DFT results

crystal, space group, system, theory, remark, result, lab value
BaLaBiCl8, "C2, No. 5", -, MACE-MPA-0 (machine-learned potential), -, formation energy -2.0 eV per atom, -
ZrO2, P42/nmc, "+1% uniaxial strain along [110], other dimensions held", PET-OMat-S (machine-learned potential), -, minimum optical phonon frequency ω_min at the Γ point (imaginary modes negative) 79.33 cm^-1, -
W4Se5Te3, Cm, -, HSE06@PBE, "doubtful: the k-points may have missed a band edge, or a crossing of bands", calculated bandgap energy 1.2 eV, -
Pb2Si3CGe4, R3m, at 4.5 GPa, PBEsol, -, a 3.834 Å; cell parameter along the c axis 49.44 Å; ρ 6.340 g/cm^3; mean NN distance 2.288 Å; shortest Ge–neighbor distance in the first coordination shell 2.329 Å; longest Ge bond length in the first coordination shell 2.593 Å, -
W2SSe3, "P2_1/m, No. 11", -, LDA, doubtful: it includes the strain energy of another functional's geometry, total energy with respect to the Pmn21-ordered phase -0.168 meV/atom, -
Cu4Zn4AsP3, "P-43m, No. 215", -3% (001) biaxial strain, PBE, -, atomic volume 15 Å³ per atom, -
monoclinic Ga2Se3, -, -1.5% (001) biaxial strain, HSE06@PBE, -, calculated bandgap energy 2.0 eV, "unstrained Ga2Se3 (β, Cc): band gap 1.96 eV (300 K, indirect, electroabsorption)"
BaMnO3, P63mc, spins ferromagnetic, PBEsol, -, largest local magnetic moment (spin contribution) 2.687 μ_B, "BaMnO3 (hexagonal, P63/mmc): ordered moment 3 μB (for Mn, 1.8 K)"